DFT results

the gas-phase reaction MoO2Br2 + HOSiH2OSiH2OH → MoO(OSiH2OSiH2OH)(OH)Br2, path: proton relay through the neighboring OH; second reactant: a molecular model of a pair of neighbouring silanols; surface modeled: silica; transition-state theory with Eckart tunneling on r2SCAN-D4//ωB97X-D3(BJ) (remark: not checked against measurements; the direct proton transfer may be lower); common logarithm of the high-pressure limiting rate coefficient in cm³ molecule⁻¹ s⁻¹ at 100 °C: -21.5; common logarithm of the high-pressure limiting rate coefficient in cm³ molecule⁻¹ s⁻¹ at 200 °C: -20.7; common logarithm of the high-pressure limiting rate coefficient in cm³ molecule⁻¹ s⁻¹ at 300 °C: -20.1; common logarithm of the high-pressure limiting rate coefficient in cm³ molecule⁻¹ s⁻¹ at 400 °C: -19.6
the gas-phase insertion MoO2I2 + SiCl2 → MoO2(SiCl2I)I; transition-state theory with Eckart tunneling on CCSD(T)//ωB97X-D3(BJ) (remark: the same calculation in ωB97M-V missed its lab check on rates; a lower saddle may exist; overstated, as the saddle lies below the reactants; may be far slower at low pressure; its basis overbinds saddles with such heavy atoms, so the barrier is probably too low); common logarithm of the high-pressure limiting rate coefficient in cm³ molecule⁻¹ s⁻¹ at 100 °C: -9.6; common logarithm of the high-pressure limiting rate coefficient in cm³ molecule⁻¹ s⁻¹ at 200 °C: -9.6; common logarithm of the high-pressure limiting rate coefficient in cm³ molecule⁻¹ s⁻¹ at 300 °C: -9.9; common logarithm of the high-pressure limiting rate coefficient in cm³ molecule⁻¹ s⁻¹ at 400 °C: -10.6
gas-phase reaction Al(CH3)3 + Si(OH)2(OSiH3)2 → Al(OSi(OH)(OSiH3)2)(CH3)2 + CH4, second reactant: a molecular model of a geminal silanol; surface modeled: silica; transition-state theory with Eckart tunneling on PW6B95-D3(BJ)//ωB97X-D3(BJ) (remark: not checked against measurements; overstated, as the saddle lies below the reactants); common logarithm of the high-pressure limiting rate coefficient in cm³ molecule⁻¹ s⁻¹ at 100 °C: -11.6; common logarithm of the high-pressure limiting rate coefficient in cm³ molecule⁻¹ s⁻¹ at 200 °C: -12.4; common logarithm of the high-pressure limiting rate coefficient in cm³ molecule⁻¹ s⁻¹ at 300 °C: -12.9; common logarithm of the high-pressure limiting rate coefficient in cm³ molecule⁻¹ s⁻¹ at 400 °C: -13.2
gas-phase reaction Hf(CH3O)(MeCp)2(CH3) + SiH3NHSiH3 → Hf(N(SiH3)2)(MeCp)2(CH3) + CH3OH, second reactant: a molecular model of an imide bridge; surface modeled: silicon nitride; transition-state theory with Eckart tunneling on r2SCAN-D4//ωB97X-D3(BJ) (remark: not checked against measurements); common logarithm of the high-pressure limiting rate coefficient in cm³ molecule⁻¹ s⁻¹ at 100 °C: -25.9; common logarithm of the high-pressure limiting rate coefficient in cm³ molecule⁻¹ s⁻¹ at 200 °C: -24.1; common logarithm of the high-pressure limiting rate coefficient in cm³ molecule⁻¹ s⁻¹ at 300 °C: -22.9; common logarithm of the high-pressure limiting rate coefficient in cm³ molecule⁻¹ s⁻¹ at 400 °C: -22.0
ligand-exchange pathway from CuCl + Si₂H₆ to CuH + SiH₃SiH₂Cl in the gas phase; transition-state theory with Eckart tunneling on ωB97M-V//ωB97X-D3(BJ) (remark: not checked against measurements); common logarithm of the high-pressure limiting rate coefficient in cm³ molecule⁻¹ s⁻¹ at 100 °C: -15.5; common logarithm of the high-pressure limiting rate coefficient in cm³ molecule⁻¹ s⁻¹ at 200 °C: -14.9; common logarithm of the high-pressure limiting rate coefficient in cm³ molecule⁻¹ s⁻¹ at 300 °C: -14.5; common logarithm of the high-pressure limiting rate coefficient in cm³ molecule⁻¹ s⁻¹ at 400 °C: -14.2
gas-phase reaction Hf(CH3O)3Cp + cyclo[CH2SiH2CH2SiH2] → Hf(CH2SiH2CH2SiH2(cyclo[CHCHCHCHCH]))(CH3O)3, second reactant: a molecular model of a carbosilane ring of two Si; surface modeled: a low-k organosilicate; transition-state theory with Eckart tunneling on ωB97M-V//ωB97X-D3(BJ) (remark: not checked against measurements; another of the model's groups binds in the highest saddle, which may lie too low); common logarithm of the high-pressure limiting rate coefficient in cm³ molecule⁻¹ s⁻¹ at 100 °C: -41.8; common logarithm of the high-pressure limiting rate coefficient in cm³ molecule⁻¹ s⁻¹ at 200 °C: -36.3; common logarithm of the high-pressure limiting rate coefficient in cm³ molecule⁻¹ s⁻¹ at 300 °C: -32.8; common logarithm of the high-pressure limiting rate coefficient in cm³ molecule⁻¹ s⁻¹ at 400 °C: -30.2
formation of AlCl₂ and CH₃Cl from AlCl₃ and CH₃ via gas-phase abstraction; transition-state theory with Eckart tunneling on PW6B95-D3(BJ)//ωB97X-D3(BJ); common logarithm of the high-pressure limiting rate coefficient in cm³ molecule⁻¹ s⁻¹ at 100 °C: -27.7; common logarithm of the high-pressure limiting rate coefficient in cm³ molecule⁻¹ s⁻¹ at 200 °C: -24.5; common logarithm of the high-pressure limiting rate coefficient in cm³ molecule⁻¹ s⁻¹ at 300 °C: -22.4; common logarithm of the high-pressure limiting rate coefficient in cm³ molecule⁻¹ s⁻¹ at 400 °C: -20.9
gas-phase silylation reaction SnCl₄ + SiH₄ → Sn(SiH₃)Cl₃ + HCl; transition-state theory with Eckart tunneling on r2SCAN-D4//ωB97X-D3(BJ) (remark: not checked against measurements); common logarithm of the high-pressure limiting rate coefficient in cm³ molecule⁻¹ s⁻¹ at 100 °C: -36.4; common logarithm of the high-pressure limiting rate coefficient in cm³ molecule⁻¹ s⁻¹ at 200 °C: -31.4; common logarithm of the high-pressure limiting rate coefficient in cm³ molecule⁻¹ s⁻¹ at 300 °C: -28.0; common logarithm of the high-pressure limiting rate coefficient in cm³ molecule⁻¹ s⁻¹ at 400 °C: -25.6
the gas-phase protolysis Ga(C2H5)3 + CH3OH → Ga(C2H5)2(CH3O) + C2H6; transition-state theory with Eckart tunneling on ωB97M-V//ωB97X-D3(BJ) (remark: this method missed its lab check on rates); common logarithm of the high-pressure limiting rate coefficient in cm³ molecule⁻¹ s⁻¹ at 100 °C: -18.9; common logarithm of the high-pressure limiting rate coefficient in cm³ molecule⁻¹ s⁻¹ at 200 °C: -18.1; common logarithm of the high-pressure limiting rate coefficient in cm³ molecule⁻¹ s⁻¹ at 300 °C: -17.4; common logarithm of the high-pressure limiting rate coefficient in cm³ molecule⁻¹ s⁻¹ at 400 °C: -17.0
gas-phase reaction Si(CH3)3(N(CH3)2) + cyclo[NHSiH2NHSiH2] → Si(CH3)3(NHSiH2NHSiH2N(CH3)2), second reactant: a molecular model of a silazane ring of two Si; surface modeled: silicon nitride; transition-state theory with Eckart tunneling on ωB97M-V//ωB97X-D3(BJ) (remark: not checked against measurements; a structure keeps a stray imaginary mode); common logarithm of the high-pressure limiting rate coefficient in cm³ molecule⁻¹ s⁻¹ at 100 °C: -24.0; common logarithm of the high-pressure limiting rate coefficient in cm³ molecule⁻¹ s⁻¹ at 200 °C: -22.6; common logarithm of the high-pressure limiting rate coefficient in cm³ molecule⁻¹ s⁻¹ at 300 °C: -21.6; common logarithm of the high-pressure limiting rate coefficient in cm³ molecule⁻¹ s⁻¹ at 400 °C: -20.9
the gas-phase ligand exchange Ir(acac)(CO)2 + BCl3 → IrCl(CO)2 + BCl2OC(CH3)(CHC(CH3)(O)), acac: acetylacetonate; transition-state theory with Eckart tunneling on r2SCAN-D4//ωB97X-D3(BJ) (remark: not checked against measurements; overstated, as the saddle lies below the reactants); common logarithm of the high-pressure limiting rate coefficient in cm³ molecule⁻¹ s⁻¹ at 100 °C: -16.8; common logarithm of the high-pressure limiting rate coefficient in cm³ molecule⁻¹ s⁻¹ at 200 °C: -16.4; common logarithm of the high-pressure limiting rate coefficient in cm³ molecule⁻¹ s⁻¹ at 300 °C: -16.2; common logarithm of the high-pressure limiting rate coefficient in cm³ molecule⁻¹ s⁻¹ at 400 °C: -16.0
the gas-phase abstraction Ni(tmeda)Cl2 + CH3 → Ni(tmeda)Cl + CH3Cl, tmeda: tetramethylethylenediamine; transition-state theory with Eckart tunneling on r2SCAN-D4//ωB97X-D3(BJ) (remark: not checked against measurements; spin-contaminated; a far lower saddle may exist); common logarithm of the high-pressure limiting rate coefficient in cm³ molecule⁻¹ s⁻¹ at 100 °C: -22.2; common logarithm of the high-pressure limiting rate coefficient in cm³ molecule⁻¹ s⁻¹ at 200 °C: -20.5; common logarithm of the high-pressure limiting rate coefficient in cm³ molecule⁻¹ s⁻¹ at 300 °C: -19.3; common logarithm of the high-pressure limiting rate coefficient in cm³ molecule⁻¹ s⁻¹ at 400 °C: -18.4